Calculated properties

crystal & symmetry & case & functional & result \\
\hline
BiPSe$_2$I$_2$ & No. 6 & - & DFT (r2SCAN) & theoretical band gap 0.94 eV \\
WTi$_2$C$_3$ & No. 8 & - & hybrid DFT (HSE06) & theoretical band gap 0.00 eV \\
RbNaHgF$_6$ & No. 149 & - & r²SCAN+SOC & N(E) within ~0.2 eV of E$_F$ 1.223 states/eV per atom \\
W$_2$Ru$_3$Ag$_3$ & No. 38 & - & optB86b-vdW & N(E) within ~0.2 eV of E$_F$ 0.621 states/eV per atom \\
K$_4$IBrCl$_2$F$_4$ & No. 38 & -3% biaxial strain parallel to (001) & DFT (r2SCAN) & lowest zone-center optical phonon frequency (negative if imaginary) 47.45 cm⁻¹; direction-averaged optical dielectric constant 2.512; direction-averaged n(0) 1.585 \\
PtZrF$_6$ & No. 148 & - & EV93 & N(E) within ~0.2 eV of E$_F$ 0.896 states/eV per atom \\
Mg$_2$HgZnSeTe$_3$ & No. 8 & - & PET-OMat-S (machine-learned potential) & enthalpy of formation -0.62 eV per atom \\
Sc3AlO & Pm-3m & - & DFT (PBEsol) & ħω_p (directional average) 3.714 eV; mean ρ$_0$ × λ over crystal directions 13.31 10⁻¹⁶ Ω m²; Voigt-Reuss-Hill Poisson ratio ν$_{VRH}$ 0.234; polycrystalline longitudinal sound velocity 7.533 km s⁻¹; polycrystalline transverse sound velocity 4.437 km s⁻¹; elastic Debye temperature θ$_D$ 577.2 K \\